{"compound": "Zr4Ta2NiGe2", "space_group": "Amm2", "method": "PET-OMat-S (machine-learned potential)", "transverse speed of sound in a polycrystal [km/s]": 2.713, "elastic Debye temperature [K]": 340.2}
{"compound": "y-yttrium disilicate", "system": "cadmium-on-yttrium substitution, 1 of 8 replaced", "method": "r2SCAN", "substitution energy [eV]": 9.3}
{"compound": "Ca6RuO8", "space_group": "I4/mmm", "system": "neutral interstitial hydrogen atom, 30 atoms per supercell", "method": "HSE06", "net spin moment of the cell [μB]": 3, "largest spin moment on one atom [μB]": 1.399}
{"compound": "Cu2HfSe3", "space_group": "P21/m", "system": "neutral missing selenium atom (next to 3 Cu and 1 Hf), 24 atoms per supercell", "method": "r2SCAN+D3(BJ)", "computed widest gap near the Fermi level [eV]": 0.835, "computed gap between filled and empty levels [eV]": 0.835}
{"compound": "Ta3WCo8", "space_group": "P3m1", "method": "r2SCAN+SOC", "density of states within about 0.4 eV of the Fermi level [states/eV per atom]": 1.363}
{"compound": "In3Ga2Al3As8", "space_group": "Cm", "method": "DD-RSH-CAM", "computed widest gap near the Fermi level [eV]": 1.312, "computed gap between filled and empty levels [eV]": 1.312}
{"compound": "Sn3S4Se2", "system": "phosphorus-on-selenium substitution in a sheet, 25% P substitution", "method": "PBEsol", "remark": "doubtful", "work function [eV]": 6.2}
{"compound": "Fe2Co3Pt4 (001) surface", "space_group": "C2/m", "system": "22.5 Å thick", "method": "PBEsol", "magnetic moment [μB per atom]": 1.4}